First-principles data

1. MgMnSn (P4/nmm): DFT-r2SCAN compression modulus 54 GPa